PBEsol gives InAl4Sb5 (R3m) an atomic volume of 30.3 Å³/atom.
PBEsol predicts that CdPbSSe (R3m) has an atomic volume of 23.9 Å³/atom.
LDA gives MgBe2P2 (P-3m1) an atomic volume of 13.8 Å³/atom.
PBE predicts that CrTe₂Ti (P3̄m1) has an atomic volume of 22.6 Å³/atom.